First-principles data

Crystal	Symmetry	Method	Result
AcBrClF	R3m	r²SCAN+rVV10	per-axis rms displacement of Ac atoms from equilibrium at 0 K 0.035 Å; per-axis rms displacement of Br atoms from equilibrium at 0 K 0.051 Å; per-axis rms displacement of Cl atoms from equilibrium at 0 K 0.059 Å; per-axis rms displacement of F atoms from equilibrium at 0 K 0.065 Å
Tm2Ni2Al	Immm	r²SCAN	per-axis rms displacement of Tm atoms from equilibrium at 0 K 0.034 Å; per-axis rms displacement of Ni atoms from equilibrium at 0 K 0.046 Å; per-axis rms displacement of Al atoms from equilibrium at 0 K 0.051 Å
La4N2Te2Se	C2/m	r²SCAN+rVV10	per-axis rms displacement of La atoms from equilibrium at 0 K 0.035 Å; per-axis rms displacement of N atoms from equilibrium at 0 K 0.059 Å; per-axis rms displacement of Te atoms from equilibrium at 0 K 0.041 Å; per-axis rms displacement of Se atoms from equilibrium at 0 K 0.042 Å
barium metatantalate	P-31m	r²SCAN	per-axis rms displacement of Ba atoms from equilibrium at 0 K 0.042 Å; per-axis rms displacement of Ta atoms from equilibrium at 0 K 0.032 Å; per-axis rms displacement of O atoms from equilibrium at 0 K 0.058 Å
C7H7CoNO6	C2/c	r²SCAN+rVV10	per-axis rms displacement of N atoms from equilibrium at 0 K 0.059 Å; per-axis rms displacement of H atoms from equilibrium at 0 K 0.134 Å; per-axis rms displacement of Co atoms from equilibrium at 0 K 0.046 Å; per-axis rms displacement of C atoms from equilibrium at 0 K 0.060 Å; per-axis rms displacement of O atoms from equilibrium at 0 K 0.071 Å
Er4YAl15	R-3m	r²SCAN	per-axis rms displacement of Er atoms from equilibrium at 0 K 0.030 Å; per-axis rms displacement of Y atoms from equilibrium at 0 K 0.036 Å; per-axis rms displacement of Al atoms from equilibrium at 0 K 0.054 Å
B2 MnRh	-	r²SCAN	per-axis rms displacement of Mn atoms from equilibrium at 0 K 0.042 Å; per-axis rms displacement of Rh atoms from equilibrium at 0 K 0.036 Å
Bi8Se9	R-3m	r²SCAN+rVV10	per-axis rms displacement of Bi atoms from equilibrium at 0 K 0.038 Å; per-axis rms displacement of Se atoms from equilibrium at 0 K 0.045 Å
alunite (KAl3(SO4)2(OH)6)	-	r²SCAN	per-axis rms displacement of K atoms from equilibrium at 0 K 0.056 Å; per-axis rms displacement of Al atoms from equilibrium at 0 K 0.045 Å; per-axis rms displacement of H atoms from equilibrium at 0 K 0.131 Å; per-axis rms displacement of S atoms from equilibrium at 0 K 0.040 Å; per-axis rms displacement of O atoms from equilibrium at 0 K 0.057 Å
Ba4Nb2WO12	R3m	r²SCAN	per-axis rms displacement of Ba atoms from equilibrium at 0 K 0.036 Å; per-axis rms displacement of Nb atoms from equilibrium at 0 K 0.032 Å; per-axis rms displacement of W atoms from equilibrium at 0 K 0.028 Å; per-axis rms displacement of O atoms from equilibrium at 0 K 0.060 Å
spinel Lu2MnSe4	-	r²SCAN+rVV10	per-axis rms displacement of Lu atoms from equilibrium at 0 K 0.036 Å; per-axis rms displacement of Mn atoms from equilibrium at 0 K 0.049 Å; per-axis rms displacement of Se atoms from equilibrium at 0 K 0.043 Å
CaLu2O4	Pnma	r²SCAN	per-axis rms displacement of Ca atoms from equilibrium at 0 K 0.049 Å; per-axis rms displacement of Lu atoms from equilibrium at 0 K 0.029 Å; per-axis rms displacement of O atoms from equilibrium at 0 K 0.056 Å